At the r²SCAN+rVV10 level, Zr₂PTe₂ (R3̄m, no. 166) shows a mean interband ε2 from 800 to 2500 nm of 10. At the r2SCAN level, SrLaAgSi₃ (Fmmm, no. 69) shows a mean interband ε2 from 800 to 2500 nm of 16. At the r2SCAN level, PdPt₆Al (P4/mmm, no. 123) shows a mean interband ε2 from 800 to 2500 nm of 59. According to r2SCAN, IrZnSn₄ (C2/m, no. 12) has a mean interband ε2 from 800 to 2500 nm of 40. According to r2SCAN, Ba₂Au₂Sn₃ (Cmcm, no. 63) has a mean interband ε2 from 800 to 2500 nm of 22. According to r2SCAN, MoPt₅Zn₄ (P4/mmm, no. 123) has a mean interband ε2 from 800 to 2500 nm of 45. At the r2SCAN level, RuRh₅B₄ (C2/m, no. 12) shows a mean interband ε2 from 800 to 2500 nm of 39. At the r2SCAN level, Tm₃Ir₃Ga₈ (Immm, no. 71) shows a mean interband ε2 from 800 to 2500 nm of 31. At the r²SCAN+rVV10 level, Ba₂PtSb₃ (Fmmm, no. 69) shows a mean interband ε2 from 800 to 2500 nm of 12. At the r2SCAN level, TiPd₈Zn₂ (C2/m, no. 12) shows a mean interband ε2 from 800 to 2500 nm of 51. At the r2SCAN level, V₃FeRu₂ (P4/mmm, no. 123) shows a mean interband ε2 from 800 to 2500 nm of 49. At the r2SCAN level, TaMo₇ (Pmmm, no. 47) shows a mean interband ε2 from 800 to 2500 nm of 29. At the r2SCAN level, LaPtSn₂ (Cmcm, no. 63) shows a mean interband ε2 from 800 to 2500 nm of 22. According to r2SCAN, Pd₈Cu₂In (C2/m, no. 12) has a mean interband ε2 from 800 to 2500 nm of 49. According to r2SCAN, LaLuNi₂Si₄ (Amm2, no. 38) has a mean interband ε2 from 800 to 2500 nm of 23. According to r2SCAN, LaRh₂Ge₂ (I4/mmm, no. 139) has a mean interband ε2 from 800 to 2500 nm of 25. At the r2SCAN level, ZrAs₂ (Pnma, no. 62) shows a mean interband ε2 from 800 to 2500 nm of 28. At the r2SCAN level, YMg2AgAu4 (R-3m) shows a mean interband ε2 from 800 to 2500 nm of 42. At the r2SCAN level, Nb2Zn2Al (Cmmm) shows a mean interband ε2 from 800 to 2500 nm of 33. According to r2SCAN, WRh₆Sb (P4/mmm, no. 123) has a mean interband ε2 from 800 to 2500 nm of 45. At the r2SCAN level, ThOs₂Ge₂ (I4/mmm, no. 139) shows a mean interband ε2 from 800 to 2500 nm of 18. According to r2SCAN, FeNi2Zn (Cmmm) has a mean interband ε2 from 800 to 2500 nm of 28. According to r2SCAN, Na₅Sn₂ (R3̄m, no. 166) has a mean interband ε2 from 800 to 2500 nm of 11. According to r2SCAN, Sr₂Zn₃SnGe₄ (P4̄m2, no. 115) has a mean interband ε2 from 800 to 2500 nm of 15. According to r2SCAN, Zr₄AuSnC₂ (P6̄m2, no. 187) has a mean interband ε2 from 800 to 2500 nm of 31. At the r2SCAN level, BaFeAsO (P4/nmm, no. 129) shows a mean interband ε2 from 800 to 2500 nm of 7.5. At the r2SCAN level, ScZrAu₂Ga₂ (P6̄m2, no. 187) shows a mean interband ε2 from 800 to 2500 nm of 27. At the r2SCAN level, Pt₂MnGa (P4/mmm, no. 123) shows a mean interband ε2 from 800 to 2500 nm of 34. According to r2SCAN, Ir2GaAl (P4/mmm) has a mean interband ε2 from 800 to 2500 nm of 24. At the r2SCAN level, Mg₄Ru₅P₂ (Pbam, no. 55) shows a mean interband ε2 from 800 to 2500 nm of 22. According to r2SCAN, CaMgGe₂ (Pnma, no. 62) has a mean interband ε2 from 800 to 2500 nm of 19. According to r2SCAN, Ba₃InGaSi₂ (Imm2, no. 44) has a mean interband ε2 from 800 to 2500 nm of 10.